Calculated properties

1. CoSi (P213, #198), N interstitial, under 1 bar each of NH3 and H2, if no compound forms: r2SCAN+rVV10 on rescaled r2SCAN geometries (remark: not checked against measurements) log₁₀ solubility of N (N/host atomic ratio) at 100 °C -46.3, log₁₀ solubility of N (N/host atomic ratio) at 400 °C -25.1, log₁₀ solubility of N (N/host atomic ratio) at 800 °C -15.1
2. amorphous phase of In-Ga-Zn-O with 5:1:3 cation stoichiometry, In atom (bonded to 6 O; 3.21 Å from the defect) at an O vacancy holding one H (charge -1; as H on metal; the missing O was bonded to 3 In and 1 Zn; nearest metals In at 1.6 Å, In at 2.0 Å, Zn at 2.1 Å, In at 2.7 Å and In at 3.4 Å): HSE06 on r2SCAN geometries (remark: such values missed their lab check, which had only other elements; a learned potential made the glass; it may ionize in a larger cell; metals trap two of the electrons, and in HSE06 such forms are almost never as stable as charge +1) ¹¹⁵In nuclear quadrupole coupling constant (C_Q) -194 MHz
3. C (Fd-3m), Hg on C's site, charge -1, spin 1/2, about C3v symmetry, nucleus: C with 4 C at 1.52 to 1.55 Å, 2.28 Å from the atom with the most spin, mean of 3 alike: r2SCAN on HSE06 geometries integrated spin magnetization in the atom's Voronoi volume 0.033 electrons
4. Si(110), with one H on each top Si atom, recoil ejection of H from the surface, kick 25° from the outward normal at a random open azimuth to the H atom, which has 1 H-Si bond to the surface and is outermost, 1.25 nm² cell at 0 K: r2SCAN molecular dynamics (remark: this method missed its lab check on differences between elements' cohesive energies) energy threshold for recoil-induced ejection (E_thr) 3.67 eV, ratio of threshold recoil energy to frozen-atom removal energy 1.05
5. CdI2-type HfS2, Cu replacing Hf: DD-RSH-CAM (remark: a lower state may be missing; this method missed its lab check) q_min (lowest stable charge state) -2 e
6. perovskite SrZrO3 with 1 Zn for Zr and 1 O vacancy in 8 formula units, lowest arrangement found, stress-free, space group P1: DD-PBE0 on r2SCAN+rVV10 geometries (remark: not checked against measurements) calculated band gap Eg 4.29 eV
7. amorphous phase of In-Ga-Zn-O with 2:3:1 cation stoichiometry, O atom (bonded to 1 In and 3 Ga; 3.99 Å from the defect) at an O vacancy (charge +2; the missing O was bonded to 2 In and 2 Ga; nearest metals Ga at 2.2 Å, In at 2.4 Å, In at 2.5 Å, Ga at 3.0 Å and Ga at 3.3 Å): HSE06 on r2SCAN geometries (remark: such values missed their lab check; a learned potential made the glass) oxygen-17 quadrupolar coupling C_Q 3.08 MHz
8. Zr_W substitutional defect in amorphous W2C, mean over sites: PBEsol on r2SCAN geometries (remark: not checked against measurements; a learned potential made the glass; sites were chosen for an easy hop of the host's atom) impurity–vacancy binding energy with a neighboring V_W (positive values mean attraction) 0.25 eV, vacancy-mediated migration barrier into an adjacent W vacancy 0.41 eV, activation energy of the vacancy hop relative to that of W itself (difference in barriers minus vacancy binding) -0.77 eV
9. gallium zinc oxide (amorphous, 2 Ga per 1 Zn), O atom (bonded to 2 Ga and 2 Zn; to 2 Ga and 1 Zn without the defect; 3.26 Å from the defect) at interstitial H (charge +1; as a hydroxyl; nearest metals Ga at 2.3 Å, Zn at 2.6 Å, Zn at 2.6 Å, Ga at 3.0 Å and Zn at 3.3 Å): r2SCAN (remark: such values missed their lab check; a learned potential made the glass) oxygen-17 quadrupolar coupling C_Q -3.05 MHz, asymmetry ηQ of the quadrupole coupling tensor 0.46
10. c-In2O3, Ni interstitial, charge +4, no free-carrier scattering, 1e20 defects/cm³: PBEsol (partly with r2SCAN force constants) + T-matrix and Boltzmann transport (remark: the same calculation in r2SCAN missed its lab check on dopants that give free carriers; the defect's scattering is probably a little low) average inverse phonon lifetime due to defects at 0.5 THz 0.68 ns⁻¹, average inverse phonon lifetime due to defects at 1 THz 11 ns⁻¹, average inverse phonon lifetime due to defects at 1.5 THz 60 ns⁻¹, average inverse phonon lifetime due to defects at 2 THz 260 ns⁻¹, average inverse phonon lifetime due to defects at 3 THz 180 ns⁻¹, average inverse phonon lifetime due to defects at 4 THz 190 ns⁻¹
11. bond-breaking step BH3* → BH2* + H* on bromine-precovered molybdenum (321), 7.2 Br nm⁻², 1.11 nm² cell: RPBE//rev-vdW-DF2 (remark: not checked against measurements) ΔEr (each adsorbed species calculated separately) -0.51 eV
12. interstitial H in non-crystalline In-Zn oxide of metal ratio In:Zn = 5:1, 174-atom sample no. 1, Fermi level at the conduction band minimum, against ½H2: HISS (remark: a learned potential made the glass; not checked against measurements) formation energy of the most favorable site in the +1 charge state -1.29 eV